DFT results

formula, functional, remark, activation energy in the easiest direction minus the bulk value [eV], activation energy of the triple product sδD_gb minus that of bulk diffusion (easiest direction) [eV]
grain boundary diffusion of Ti along the Σ5 (310)[001] symmetric tilt grain boundary in fcc Al, RPBE, the same calculation in r2SCAN missed its lab check; may depend on the cell's width, -0.76, -0.82
grain boundary diffusion of Ru along the Σ5 (310)[001] symmetric tilt grain boundary in fcc Ir, DFT (PBEsol), the same calculation in r2SCAN missed its lab check; not relaxed in its magnetic state, -2.49, -2.56